Calculated properties

FeTe (Cmme) was studied in r2SCAN+rVV10 shifted to the HSE06 gap, where its long-wavelength limit of the optical refractive index n$_{∞}$ equals 3.41, its high-frequency relative permittivity equals 11.6, its RI at 589 nm equals 4.60, its static electronic birefringence equals 0.642, its birefringence Δn at 589 nm equals 1.904 and its direct absorption edge (α = 1 μm⁻¹) equals 1.18 eV.
La$_{4}$Cu$_{3}$Si (Pmm2) was studied in DFT-r2SCAN, where its cell volume per atom equals 25.5 A^3/atom.